Si dangling bond (backed by two C and one N) with added H near the interface of nitrided SiO2 on 4H-SiC(11-20), 0.7 Å deep in the 4H-SiC, measured from interface 2; HSE (remark: one site in one model; a lower structure may be missing; this method missed its lab check); binding energy (positive if bound) relative to interstitial H 6.8 Å into the 4H-SiC (Fermi level at the VBM of 4H-SiC) 0.86 eV; binding energy (positive if bound) relative to interstitial H 6.8 Å into the 4H-SiC (Fermi level at mid-gap of 4H-SiC) 3.83 eV; binding energy (positive if bound) relative to interstitial H 6.8 Å into the 4H-SiC (Fermi level at the CBM of 4H-SiC) 2.36 eV